DFT results

At the RPBE level, interstitial F at the Σ5 (310)[001] symmetric tilt grain boundary in θ-CuAl2 (one impurity atom per 0.91 nm²) (remark: not checked against measurements) shows a segregation energy at the most stable site, relative to an interstitial site in bulk CuAl₂ (negative = favourable) of -0.07 eV.